Calculated properties

RPBE on rescaled PBEsol geometries gives a freestanding nanowire (growth direction [10-10], diameter 1.19 nm) of Co in P63/mmc (46 atoms per period) (remark: a lower magnetic state may have been missed) a largest local magnetic moment on any atom of 1.94 μB, a minimum local magnetic moment (negative if antiparallel to the largest) of 1.60 μB and a net total of the atom-resolved magnetic moments (46-atom cell) of 80.44 μB.
RPBE ΔSCF on r²SCAN+rVV10 geometries predicts that an N atom (in C6H14N; bonded to 2 C, and to 2 W of the surface) of the adsorbed product of the step SiH3(NiPr2) → SiH3* + NiPr2* on W(110) (clean surface) (surface concentration Γ = 0.88 nm⁻²) (remark: its lab check passed, but had no case like this; the product may have lower forms) has a N 1s core-level binding energy relative to E_F (calibrated against one experimental peak) of 398.38 eV.